With HSE06 hybrid DFT, we obtain for a (100) slab of RbLi₂F₃ in Immm (5.8-Å-thick slab) an avg. NN distance rNN of 2.022 Å, a height difference between the highest and lowest nuclei in the film of 4.000 Å and a separation of the closest pair of atoms of 1.796 Å.
Calculations on a (100) slab of Ca₃Al₂Si₂ in Immm (10.2-Å-thick slab) with r2SCAN meta-GGA yield an avg. NN distance rNN of 2.763 Å, a height difference between the highest and lowest nuclei in the film of 8.547 Å and a separation of the closest pair of atoms of 2.380 Å.
With r2SCAN meta-GGA, we obtain for the (010) surface of Cr3C in Pnma (16.5 Å film) an avg. NN distance rNN of 2.008 Å, a height difference between the highest and lowest nuclei in the film of 15.24 Å and a separation of the closest pair of atoms of 1.936 Å.
With GGA-PBEsol, we obtain for the (010) surface of PbSnS3 in Pnma (3.9 Å film) an avg. NN distance rNN of 2.462 Å, a height difference between the highest and lowest nuclei in the film of 2.990 Å and a separation of the closest pair of atoms of 2.375 Å.
With r2SCAN meta-GGA, we obtain for a (100) slab of SrRuSi₃ in I4mm (4.2-Å-thick slab) an avg. NN distance rNN of 2.531 Å, a height difference between the highest and lowest nuclei in the film of 2.597 Å and a separation of the closest pair of atoms of 2.337 Å.
Calculations on a (100) slab of PbSnS₂ in Pmmn (8.2-Å-thick slab) with GGA-PBEsol yield an avg. NN distance rNN of 2.642 Å, a height difference between the highest and lowest nuclei in the film of 6.461 Å and a separation of the closest pair of atoms of 2.603 Å.
With r2SCAN meta-GGA, we obtain for the (001) surface of Sr2Pd in Pnma (19.3 Å film) an avg. NN distance rNN of 3.060 Å, a height difference between the highest and lowest nuclei in the film of 19.30 Å and a separation of the closest pair of atoms of 2.946 Å.
With GGA-PBEsol, we obtain for the (100) surface of EuCoGe3 in I4mm (8.5 Å film) an avg. NN distance rNN of 2.437 Å, a height difference between the highest and lowest nuclei in the film of 6.544 Å and a separation of the closest pair of atoms of 2.256 Å.
Calculations on a (110) slab of Co₂PtPd in P4/mmm (9.3-Å-thick slab) with r2SCAN meta-GGA yield an avg. NN distance rNN of 2.604 Å, a height difference between the highest and lowest nuclei in the film of 7.731 Å and a separation of the closest pair of atoms of 2.557 Å.
Calculations on a (110) film of Ba3Ca (about 14 Å thick, with La for the outermost Ba) with GGA-PBEsol yield an avg. NN distance rNN of 3.702 Å, a distance between the outermost atomic planes of 9.761 Å and a shortest interatomic distance between a substituted site and the remainder of the film of 3.543 Å.
Calculations on a (100) slab of ScAlGe in Cmcm (7.9-Å-thick slab) with r2SCAN meta-GGA yield an avg. NN distance rNN of 2.679 Å, a height difference between the highest and lowest nuclei in the film of 6.035 Å and a separation of the closest pair of atoms of 2.638 Å.
Calculations on a (010) slab of Ge₆SiC in Cm (7.5-Å-thick slab) with r2SCAN meta-GGA yield an avg. NN distance rNN of 2.173 Å, a height difference between the highest and lowest nuclei in the film of 6.935 Å and a separation of the closest pair of atoms of 1.821 Å.